According to r2SCAN, Ti substituting for Nb in NbS (P-3m1) (1 in 18) has a lattice constant a of 3.297 Å, a lattice constant c of 6.618 Å, a mean distance from the doped site to its 6 nearest neighbours of 2.479 Å and a change in volume per atom of -0.185 %.

At the PBEsol level, a (100) film of W3MoC4 (about 7 Å thick ({11-20} on the underlying hexagonal axes)) shows a lattice constant a of 5.015 Å, a lattice constant b of 11.29 Å, a mean distance to the nearest neighbour of 2.108 Å and a height between the outermost atoms of 5.608 Å.

At the PBEsol level, Ba2ZnAl2 intermetallic (Immm) shows a lattice constant a of 4.313 Å, a lattice constant b of 6.844 Å, a lattice constant c of 10.29 Å, a density of 4.308 g/cm³, a mean distance to the nearest neighbour of 2.931 Å and a shortest distance between two atoms of 2.543 Å.

At the PBEsol level, lithium thallium bismuth chloride (Li2TlBiCl6) (R-3) shows a lattice constant a of 6.570 Å and a lattice constant c of 22.69 Å.